[a mean-field microkinetic model on rev-vdW-DF2 (worse than guessing on published processes)] ruthenium thermal ALD on the Ru(0001) surface by alternating RuCl4 and Zn(C2H5)2 pulses, doses: 10 Pa for 2 s then 100 Pa for 10 s, with 5 s purges (remark: this model missed its lab check; by-products leave only because the model's crowding weakens their binding; self-limited growth, with solid C favoured): net growth per cycle (GPC) of Ru at 200 °C = 11 atoms/nm², net growth per cycle (GPC) of Ru at 300 °C = 9.0 atoms/nm²